| compound | symmetry | case | method | remark | result |
|---|---|---|---|---|---|
| CSe2 | Cmce | at 4 GPa | r2SCAN+D3(BJ) | - | volume 22 Å³/atom |
| SiSb2Te4 | R-3m, no. 166 | R-3m-type order, 20% pairs of dissimilar atoms | PET-OMAD-S (machine-learned potential) | doubtful: it includes the strain energy of another functional's geometry | formation energy 0.0 eV/atom |
| CoIr2W | Amm2, no. 38 | - | MS-B86bl | - | formation energy -0.3 eV/atom |
| CrMn2GeS6 | R3, no. 146 | +3% uniaxial deformation along [0001] | SOGGA11 | - | density of states within about 0.2 eV of the Fermi level 0.478 states/eV per atom; spin polarisation near the Fermi level -88.35 %; largest spin moment on one atom 2.433 μB |
| NiSr3N3 | Cmcm, no. 63 | - | r2SCAN | - | density 4.877 g/cm³; mean distance to the nearest neighbour 2.112 Å; lattice constant a 8.819 Å; lattice constant b 10.43 Å; lattice constant c 5.383 Å; mean distance from the Ni site to its 3 nearest neighbours 1.823 Å |
| Mn8Cr | I4/mmm | on the lattice of V8Cr | MS1 | doubtful | density of states within about 0.2 eV of the Fermi level 0.741 states/eV per atom; spin polarisation near the Fermi level 11.47 %; largest spin moment on one atom 3.288 μB |
| Sm3LaN4 | Pm-3m, no. 221 | -1.2% uniaxial deformation along [110] | PBEsol | - | volume 16 Å³/atom |
| GaHf4O8 | F-43m, no. 216 | -1.5% (001) biaxial strain, out-of-plane dimension fixed | PBEsol | - | calculated band gap 0.0 eV |
| MgSiB4 | Cmmm, no. 65 | - | HSE06 | doubtful: it includes the strain energy of another functional's geometry | formation energy 0.2 eV/atom |
| PtHfS3Te | P3m1, no. 156 | uniaxial ε_[0001] = +4.5%, ε⊥ = 0 | HSE12s | - | calculated smallest direct gap 1.665 eV; median energy of the optical transitions 3.729 eV |
| ordered Mg0.125Cd0.875Te | I-42m, no. 121 | - | PBEsol | - | calculated smallest direct gap 0.852 eV |
| PbSb3 | R-3m | - | WC | - | density of states within about 0.2 eV of the Fermi level 0.382 states/eV per atom |